{"compound": "reaction MoCl4(g) + 2 SiH3Cl(g) → MoSi2(s) + 6 HCl(g)", "method": "ωB97M(2) with measured sublimation enthalpies and rev-vdW-DF2's formation energy of the solid", "remark": "the same calculation in ωB97M-V missed its lab check", "Δ_rH(298 K) [eV]": -0.66}
{"compound": "reaction Ru(PhEt)(chd)(g) + 35/6 O3(g) → Ru(s) + C6H6(g) + 8 CO2(g) + 9/2 H2(g) + 3/2 H2O(g)", "system": "PhEt: ethylbenzene, chd: 1,3-cyclohexadiene", "method": "ωB97M(2) with measured sublimation enthalpies", "remark": "the same calculation in ωB97M-V missed its lab check", "Δ_rH(298 K) [eV]": -47.21}